Calculations on ScIn3N4 (space group Pm-3m) (-4.5% biaxial strain in the (001) plane) with SCAN yield a volume of 11.7 Å³/atom.
Calculations on HfVSi4 (space group #38) (external pressure of 10 GPa) with r²SCAN yield a density of states within about 0.2 eV of the Fermi level of 0.505 states/eV per atom.
With GGA-PBEsol, we obtain for Ge2Sb2SeTe4 (space group #8) (under biaxial strain of -4.5% in the (010) plane) (remark: doubtful) an energy relative to the unstrained cell of 39.87 meV/atom.
Calculations on GeS2 (germanium disulphide) (space group #137) (under biaxial strain of -3% in the (001) plane) with PBE+D3(BJ) yield a lowest optical phonon at the zone centre (negative if imaginary) of 38.90 cm⁻¹, a mean electronic relative permittivity of 6.216 and a long-wavelength refractive index (mean over directions) of 2.493. When unstrained GeS2 (amorphous) is measured, the refractive index is 2.1635 (at 532 nm).
With HSE06@PBE, we obtain for ordered NaTa0.5Nb0.5O3 (space group #123) a theoretical smallest direct gap of 3.828 eV.
Calculations on Ag3Cu3N2 (space group #115) (-0.75% uniaxial deformation along [110]) with LDA yield a hole mass (harmonic mean over directions) of 0.254 m_e.
With GGA-PBE, we obtain for B2AsSb (space group #115) (under biaxial strain of -2% in the (001) plane) a lattice constant a of 3.490 Å, a lattice constant c of 5.112 Å, a density of 5.823 g/cm³, a mean distance to the nearest neighbour of 2.133 Å, a shortest distance from Sb to its first shell of neighbours of 2.227 Å and a longest distance from Sb to its first shell of neighbours of 2.227 Å.
Calculations on zeta-dimanganese nitride (space group #60) (+2.4% uniaxial deformation along [001]) with PW91 yield a magnetic moment of 1.30 μB/atom.